First-principles data

## Fe2Ir2Al (I4/mmm)
DFT-PBE results
ρ: 13.00 g/cm³
formation energy with respect to competing phases: 35 meV/atom
cohesive energy: 5.96 eV atom⁻¹
DOS at E_F: 0.68 per eV per atom